Calculated properties

crystal & space group & system & functional & N(E) within ~0.4 eV of EF [states/eV per atom] \\
\hline
Cu2RhSe4 & P2/m & - & BEEF-vdW & 0.437 \\
orthorhombic V5Ru6Si & Cmmm & - & r2SCAN & 1.006 \\
tetragonal ZrPd2Si2 & I4/mmm & germanium-on-silicon substitution, 1-in-10 replacement & HSE06 & 0.387 \\
monoclinic MgRuGa2 & P2_1/c & - & LDA & 0.417 \\